DFT results

Q: What does MACE-MPA-0 (machine-learned potential) give for Fe2Ca3O5Br2 (I4/mmm)?
A: The softest optical mode frequency at q = 0 (negative if unstable) is -104.7 cm-1.

Q: What does DFT-r2SCAN give for IrBO3 (R-3c)?
A: The softest optical mode frequency at q = 0 (negative if unstable) is 217.8 cm-1.

Task: estimate the PET-OMAD-S+D3(BJ) (machine-learned potential) result for MgZn3Se3Te (P3m1).
Answer: softest optical mode frequency at q = 0 (negative if unstable) 31.89 cm-1

Task: estimate the DFT-PBEsol result for Ca8Ir (Fm-3m).
Answer: softest optical mode frequency at q = 0 (negative if unstable) 61.70 cm-1

Task: estimate the SevenNet-0 (machine-learned potential) result for AgAu3La4 (Pmm2).
Answer: softest optical mode frequency at q = 0 (negative if unstable) 21.96 cm-1

Task: estimate the SevenNet-0 (machine-learned potential) result for Mg2ScSbO6 (R3).
Answer: softest optical mode frequency at q = 0 (negative if unstable) 195.5 cm-1

Task: estimate the r²SCAN+D3(BJ) result for C4H16Cl4FeN2 (P21/c) (under 1.5 GPa).
Answer: softest optical mode frequency at q = 0 (negative if unstable) 36.53 cm-1

Q: What does MACE-MPA-0 (machine-learned potential) give for Pt2V2TiTa3 (I4mm)?
A: The softest optical mode frequency at q = 0 (negative if unstable) is -52.98 cm-1.

Q: What does PET-OMat-S (machine-learned potential) give for In3GaP4 (Amm2)?
A: The softest optical mode frequency at q = 0 (negative if unstable) is 50.27 cm-1.

Task: estimate the rev-vdW-DF2 result for YInSe3 (R3m).
Answer: softest optical mode frequency at q = 0 (negative if unstable) 28.16 cm-1

Task: estimate the PET-OMat-S (machine-learned potential) result for Al4Ni2TaTi (Pmm2).
Answer: softest optical mode frequency at q = 0 (negative if unstable) 51.10 cm-1

Task: estimate the PET-OMat-S (machine-learned potential) result for MnPd5 (Amm2).
Answer: softest optical mode frequency at q = 0 (negative if unstable) 66.91 cm-1

Task: estimate the PET-OMat-S (machine-learned potential) result for FeRh4 (R-3m).
Answer: softest optical mode frequency at q = 0 (negative if unstable) 72.13 cm-1

Q: What does PET-OMAD-S (machine-learned potential) give for Ta5TiSi8 (Amm2)?
A: The softest optical mode frequency at q = 0 (negative if unstable) is 87.57 cm-1.

Q: What does PET-OMat-S (machine-learned potential) give for MnTiVTe4 (Cm) (remark: not the ground state)?
A: The softest optical mode frequency at q = 0 (negative if unstable) is 61.11 cm-1.

Task: estimate the MACE-MPA-0+D3(BJ) (machine-learned potential) result for H4Hg2P2BrCl (Pmm2).
Answer: softest optical mode frequency at q = 0 (negative if unstable) -42.75 cm-1

Q: What does GFN1-xTB (tight binding) give for PbSi4C5 (Cm)?
A: The softest optical mode frequency at q = 0 (negative if unstable) is 113.8 cm-1.

Q: What does SevenNet-l3i5 (machine-learned potential) give for AgUSi (P63/mmc)?
A: The softest optical mode frequency at q = 0 (negative if unstable) is 28.95 cm-1.

Q: What does DFT-PBEsol give for HfNbGaC (P-6m2)?
A: The softest optical mode frequency at q = 0 (negative if unstable) is 65.34 cm-1.

Q: What does PET-OMAD-S+D3(BJ) (machine-learned potential) give for CS2 (P42/mnm) ((001) biaxial strain, ε = +2.25%) (remark: doubtful: it relaxed to a cell whose proportions differ from the given one's by over 8%)?
A: The softest optical mode frequency at q = 0 (negative if unstable) is 33.64 cm-1.

Q: What does MACE-MPA-0 (machine-learned potential) give for HgLaSbS (R-3m)?
A: The softest optical mode frequency at q = 0 (negative if unstable) is 23.41 cm-1.

Q: What does MACE-MPA-0+D3(BJ) (machine-learned potential) give for C2H6Zn (P21/c) (under 8 GPa) (remark: doubtful: it relaxed to a cell whose proportions differ from the given one's by over 8%)?
A: The softest optical mode frequency at q = 0 (negative if unstable) is 83.06 cm-1.

Task: estimate the MACE-MPA-0 (machine-learned potential) result for NbLu2YO7 (Cmcm).
Answer: softest optical mode frequency at q = 0 (negative if unstable) -86.76 cm-1

Q: What does PET-OMAD-S (machine-learned potential) give for Li4Zn3 (R-3m) (started as C2/m)?
A: The softest optical mode frequency at q = 0 (negative if unstable) is 94.19 cm-1.